Calculated properties

Ti2Li (I4/mmm) | r²SCAN+SOC | formation energy per atom: 0.15 eV per atom
MgCdHg3S5 (R3m), -1.5% isotropic strain within the (10-10) plane | r2SCAN meta-GGA | elastic strain energy: 2.655 meV/atom | average of the two in-plane principal stresses (tension taken as positive): -1.116 GPa
AuCoS2 (R-3m) | DFT (PBEsol) | formation energy per atom: -0.43 eV per atom
SnWMoS6 (Cm) | r²SCAN+rVV10 (remark: without LO-TO splitting) | highest optical phonon frequency at Γ: 430 cm^-1
CaAl2Ge2 (C2/m) | r²SCAN+SOC | calculated band gap: 0.00 eV
SnGeO4 (I-4m2), (001) in-plane biaxial strain of +2%, no out-of-plane cell relaxation | AM05 | calculated minimum vertical band gap: 1.676 eV
MgZn3SSe3 (Pmm2) | DFT (PBEsol) | calculated band gap: 1.60 eV
HfNbCN (I4_1md) | PET-MAD-S 1.6 (machine-learned potential) | volume: 11.6 A^3/atom
CoCu3 (C2/m) | r2SCAN meta-GGA (remark: doubtful) | volume: 11.3 A^3/atom
RbK2NaBr4 (P2/m), -1.5% isotropic strain within the (001) plane | optPBE-vdW | elastic strain energy: 1.309 meV/atom | average of the two in-plane principal stresses (tension taken as positive): -0.342 GPa
YB (R-3m) | DFT (PBEsol) | softest optical mode frequency at q = 0 (negative if unstable): 137.7 cm^-1 | phonon-limited in-plane resistivity ρ_ab at 300 K: 23.98 μΩ·cm | phonon-limited resistivity along the c axis at 300 K: 58.05 μΩ·cm | electron-phonon coupling constant λ: 0.497 | conduction-electron mean free path at 300 K: 3.960 nm
MgTiF6 (magnesium hexafluorotitanate) (Fm-3m) | r2SCAN meta-GGA | softest optical mode frequency at q = 0 (negative if unstable): -33.26 cm^-1 | average ε_∞: 2.138 | zero-frequency electronic refractive index (directional average): 1.462 | Δn (n_e − n_o): 0.000
Ca2SnSe2S (Imm2), (001) in-plane biaxial strain of +2.25%, no out-of-plane cell relaxation | HSE06 hybrid DFT | calculated band gap: 1.85 eV
TiSi3C4 (R3m), at 16 gigapascals | r2SCAN meta-GGA | volume: 10.3 A^3/atom
InGaAlP3 (Cm) | DFT (PBEsol) | softest optical mode frequency at q = 0 (negative if unstable): 79.42 cm^-1 | average ε_∞: 9.952 | lattice thermal conductivity (κ_xx + κ_yy + κ_zz)/3 at 300 K: 30.74 W/m-K | mean phonon thermal conductivity κ_ph at 300 K, excluding phonon-isotope scattering: 30.98 W/m-K | zero-frequency electronic refractive index (directional average): 3.155
ZrWFe2 (P4/mmm) | r2SCAN meta-GGA | density ρ: 10.78 g/cc | mean NN distance: 2.638 Å | length of lattice vector a: 3.057 Å | length of lattice vector c: 6.377 Å | mean bond length between the W site and its 8 nearest neighbours: 2.587 Å